monoclinic Sn3PbGe4Si4 (space group Cm) / r2SCAN / energy relative to the composition-weighted average of SnGeSi and PbGeSi in their Cm forms 6.345 meV atom⁻¹